According to PET-OMAD-S (machine-learned potential), the (100) tetragonal Ag3Te surface in No. 139 (4.3 Å film) has a surface energy of 0.71 J/m².
According to rev-vdW-DF2, trigonal Cu2Mg2Ba3Sb4 in No. 164 has a calculated gap between filled and empty levels of 0.168 eV.
At the TPSS level, neutral vanadium on the Nb site in tetragonal Ga2V2Nb in No. 127 (30-atom cell) shows a density of states within about 0.4 eV of the Fermi level of 0.627 states/eV per atom.
According to MACE-MPA-0 (machine-learned potential), the (110) cubic Cu2LiSi surface in No. 225 (8.0 Å film) has a surface energy of 1.07 J/m².
At the r²SCAN level, Ni incorporated on the Co sublattice in trigonal SnCuPdCo in No. 156 (1 in 9) shows a lattice constant a of 3.906 Å, a lattice constant c of 4.887 Å, a mean distance from the doped site to its 8 nearest neighbours of 2.498 Å and a change in volume per atom of -0.013 %.
At the MGGAC level, the (10-11) rhombohedral Pt3Hf2Mg2 surface in No. 166 (11.7 Å film) shows a calculated band gap of 0.00 eV.
At the r²SCAN level, a neutral Sn-on-Pd antisite in PdSn2 in Fm-3m (24-atom cell, Sn-rich) (remark: doubtful) shows a formation energy of 1.56 eV.
According to r²SCAN, orthorhombic CoCr in No. 51 has a density of states within about 0.2 eV of the Fermi level of 1.039 states/eV per atom and a mean Fermi velocity of 3.143 10⁵ m/s.
According to rev-vdW-DF2, a neutral P vacancy defect in hexagonal PdBaP in No. 187 (24-atom cell, from the pure elements) (remark: doubtful: it includes the strain energy of another functional's geometry) has a formation energy of 2.27 eV.
At the r²SCAN level, Zn substituting for Co in Co2FeAl in Fm-3m (1 in 16) shows a lattice constant a of 5.698 Å, a mean distance from the doped site to its 8 nearest neighbours of 2.539 Å and a change in volume per atom of 2.103 %.
At the PET-OMat-S (machine-learned potential) level, Y7Ni2Se2 in Imm2 shows a volume of 24.6 Å³ per atom.
At the GGA-PBEsol level, hexagonal Zn3Ag3Mg in No. 176 shows a lowest optical phonon at the zone centre (negative if imaginary) of 70.85 cm⁻¹.
At the r²SCAN level, the (100) orthorhombic ordered Ge0.5Si0.5C surface in No. 40 (7.9 Å film) shows a calculated smallest direct gap of 0.190 eV.
According to MS-B86bl, the (100) surface of SrCuGa2Al in I-4m2 (6.3 Å film) (remark: doubtful) has a density of states within about 0.2 eV of the Fermi level of 0.442 states/eV per atom.
At the r2SCAN+rVV10 level, FrCdI3 in C2/m shows a volume of 46.2 Å³ per atom.
At the DFT-LDA level, a 2D sheet of rhombohedral SbInSeTe2 in No. 160 (2 layers) (remark: doubtful) shows an ionization potential of 4.56 eV.
According to GGA-PBEsol, the (11-20) rhombohedral Al6NiCo surface in No. 160 (4.1 Å film) has a surface energy of 1.39 J/m².
At the GGA-PBEsol level, cubic Ga2IrCr in No. 225 shows a formation energy of -0.22 eV per atom.
According to BEEF-vdW, a neutral Ir vacancy (site 2 of 3) in Sr2Ir4ZnSn3 in P-4m2 (30-atom cell, from the pure elements) (remark: doubtful: it includes the strain energy of another functional's geometry) has a formation energy of 0.45 eV.
At the optB86b-vdW level, the (001) tetragonal Cu4YP2 surface in No. 136 (5.6 Å film) (remark: doubtful: it includes the strain energy of another functional's geometry) shows a surface energy of 1.51 J/m².
At the GGA-PBEsol level, orthorhombic Bi3SbSeTe5 in No. 44 shows a calculated band gap of 0.00 eV.
According to r²SCAN, I incorporated on the Se sublattice in kesterite SnZnCu2Se4 (1 in 20) has a lattice constant a of 5.739 Å, a lattice constant c of 11.47 Å, a mean distance from the doped site to its 4 nearest neighbours of 2.804 Å and a change in volume per atom of 2.237 %.
At the rev-vdW-DF2 level, monoclinic Au2AgCuO4 in No. 11 shows a volume of 14.3 Å³ per atom.
At the r²SCAN level, the (110) cubic MnKRbF6 surface in No. 216 (11.8 Å film) shows an electron affinity of 4.60 eV.
At the r²SCAN level, the (100) tetragonal Zn2CdSTe2 surface in No. 119 (6.3 Å film) shows an ionization potential of 5.33 eV.
According to M06-2X, monoclinic BiInO4 in No. 13 has a calculated gap between filled and empty levels of 4.317 eV.
At the DFT-LDA level, the (100) tetragonal Ga2Zr2Hf surface in No. 127 (10.8 Å film) shows a calculated band gap of 0.00 eV.
At the LAK level, rhombohedral Ni7Ca3SiGe in No. 160 shows a density of states within about 0.4 eV of the Fermi level of 0.538 states/eV per atom.
According to HSE, the (100) monoclinic GaNa4I5 surface in No. 12 (13.1 Å film) has an electron affinity of 1.96 eV.
According to PET-OMat-S (machine-learned potential), Y incorporated on the Ba sublattice in orthorhombic AlInPd2Ba in No. 67 (1 in 6) has a substitution energy of -0.28 eV.
According to PBEsol+D3, Li2InGaS4 in I-4 has a hole mass (harmonic mean over directions) of 0.635 m_e.
At the DFT-LDA level, the (001) monoclinic RuAsTe surface in No. 14 (14.7 Å film) shows a work function of 4.82 eV.